{"compound": "initially clean Mo(110) surface with Br at a coverage of 7.2 × 10¹⁴ cm⁻²", "system": "recoil ejection of MoBr from the surface, kick along the outward normal to the group MoBr as a whole with ligands that it shared with its neighbours, which has 10 Mo-Mo, 1 Mo-Br and 2 Br-Mo bonds to the surface and whose Mo lies 2.07 Å below the highest atom, 0.84 nm² cell at 0 K, one trajectory after a recoil of 11.04 eV", "method": "r2SCAN molecular dynamics", "Δz(MoBr, t = 15.76 fs) [Å]": 0.540, "Δz(MoBr, t = 32.77 fs) [Å]": 1.06, "Δz(MoBr, t = 51.35 fs) [Å]": 1.55, "Δz(MoBr, t = 71.94 fs) [Å]": 2.02, "Δz(MoBr, t = 99 fs) [Å]": 2.56, "Δz(MoBr, t = 128.31 fs) [Å]": 3.05}